Simulation summary

formula, space group, method, unit-cell edge length a [Å], lattice constant c [Å]
Zr2FePtSb2, I-42d, r2SCAN, 6.256, 12.38